crystal  case  functional  remark  binding energy (positive if bound) relative to 4 separate atoms of interstitial H 6.8 Å into the 4H-SiC (Fermi level at the VBM of 4H-SiC) [eV]
Si vacancy with added 4 H near the interface of nitrided SiO2 on 4H-SiC(11-20)  2.2 Å on the 4H-SiC side of interface 1  HSE06  one site in one model; the defect moves or rebonds away from this site; not checked against measurements  6.29